formula, symmetry, case, functional, result
infinite-layer NiLaO2, -, -1% isotropic strain within the (100) plane, LDA (VWN), density of states within about 0.2 eV of the Fermi energy 0.308 states/eV per atom; mean Fermi speed 4.893 10⁵ m/s; largest atomic spin magnetic moment 0.000 Bohr magnetons
AgPdO2, "P6_3/mmc, hexagonal", -, DFT-LDA, density of states within about 0.2 eV of the Fermi energy 0.700 states/eV per atom